{"formula": "diamond cubic Si", "sg": "Fd-3m", "case": "In on Si's site next to interstitial Co, charge 0, spin 1, about C3v symmetry, nucleus: Si with 4 Si at 2.36 to 2.39 Å and 1 Co at 2.73 Å, 2.73 Å from the atom with the most spin, mean of 3 alike", "xc": "r2SCAN on HSE06 geometries", "remark": "the isotropic part lacks core polarization", "isotropic part of the ²⁹Si hyperfine tensor [MHz]": -7.69, "A_dip(²⁹Si) (A∥ = A_iso + 2A_dip) [MHz]": 0.81}
{"formula": "4H-SiC", "sg": "P63mc", "case": "Pt on Si's site, 4H polytype, charge -1, spin 3/2, on the hexagonal site of Si, about C3v symmetry, nucleus: Si with 4 C at 1.87 to 1.89 Å, 6.19 Å from the atom with the most spin, mean of 3 alike", "xc": "PBEsol on HSE06 geometries", "remark": "the isotropic part lacks core polarization", "isotropic part of the ²⁹Si hyperfine tensor [MHz]": -2.65, "A_dip(²⁹Si) (A∥ = A_iso + 2A_dip) [MHz]": -0.20}
{"formula": "α-aluminum(III) oxide", "sg": "R-3c, no. 167", "case": "Si_{Al}–Si_{Al} complex, charge -1, spin 1/2, about C3 symmetry, nucleus: Si with 3 O at 1.63 Å and 1 Si at 2.15 Å, part of the defect, 2.15 Å from the atom with the most spin", "xc": "DD-PBE0 on HSE06 geometries", "remark": "this charge is never the stable one; the isotropic part lacks core polarization", "isotropic part of the ²⁹Si hyperfine tensor [MHz]": -6.10, "A_dip(²⁹Si) (A∥ = A_iso + 2A_dip) [MHz]": -1.08}
{"formula": "zinc-blende SiGe", "sg": "F-43m, no. 216", "case": "point defect Tc_{Si}, an ordered alloy, charge 0, spin 1/2, about D2d symmetry, nucleus: Si with 4 Ge at 2.40 to 2.41 Å, 3.93 Å from the atom with the most spin, mean of 4 alike", "xc": "DD-PBE0 on HSE06 geometries", "remark": "the isotropic part lacks core polarization", "isotropic part of the ²⁹Si hyperfine tensor [MHz]": -26.5, "A_dip(²⁹Si) (A∥ = A_iso + 2A_dip) [MHz]": -2.84}
{"formula": "β-trisilicon tetranitride", "case": "point defect Pd_{Si}, charge -1, spin 3/2, about Cs symmetry, nucleus: Si with 4 N at 1.68 to 1.74 Å, 3.09 Å from the atom with the most spin", "xc": "r2SCAN on HSE06 geometries", "remark": "the ground state is unsure; the isotropic part lacks core polarization", "isotropic part of the ²⁹Si hyperfine tensor [MHz]": 2.36, "A_dip(²⁹Si) (A∥ = A_iso + 2A_dip) [MHz]": -0.41}
{"formula": "disilicon dinitride oxide (Si2N2O)", "sg": "Cmc21, no. 36", "case": "Al_{Si}–B_{Si} complex, charge -1, spin 1/2, about C1 symmetry, nucleus: Si with 1 O at 1.61 Å and 3 N at 1.74 Å, 4.0 Å from the atom with the most spin", "xc": "PBEsol on HSE06 geometries", "remark": "the isotropic part lacks core polarization", "isotropic part of the ²⁹Si hyperfine tensor [MHz]": -4.57, "A_dip(²⁹Si) (A∥ = A_iso + 2A_dip) [MHz]": -0.89}
{"formula": "hexagonal boron nitride", "case": "B_{N}–Si_{B} complex, at the measured lattice, charge 0, spin 1/2, about Cs symmetry, nucleus: Si with 2 N at 1.66 Å and 1 B at 1.76 Å, part of the defect, 1.76 Å from the atom with the most spin", "xc": "DD-PBE0 on HSE06 geometries", "remark": "the isotropic part lacks core polarization", "isotropic part of the ²⁹Si hyperfine tensor [MHz]": -10.5, "A_dip(²⁹Si) (A∥ = A_iso + 2A_dip) [MHz]": -19.4}